Computed values

- Mo_i in amorphous GeSe2, charge state +3, ground-state site in each structural model, averaged over models: DFT-r2SCAN (remark: this method missed its lab check; a learned potential made the glass; the guest binds to a flaw of the glass in some cells; charge or spin leaves the guest in some cells) first-neighbour distance of the Mo atom 2.38 Å
- Al (aluminium) [Fm-3m], substitutional Mo (Al site) at the 1/2⟨110⟩ dislocation of edge character, dislocation with b = 1/2⟨110⟩ lying along ⟨112⟩ in the (111) slip plane, defect–image distance 9.8 Å along the line: DFT-PBEsol dNN(Mo) at the dislocation core 2.69 Å, Löwdin charge on Mo at the dislocation core 0.11 e, core-centre distance of the minimum-energy site 4.7 Å, excess Voronoi volume of the lowest-energy site, evaluated in the undecorated dislocation core -2.4 %
- Mo_i in amorphous Al2O3, charge state +1, ground-state site in each structural model, averaged over models: DFT-r2SCAN (remark: this method missed its lab check; a learned potential made the glass) first-neighbour distance of the Mo atom 2.10 Å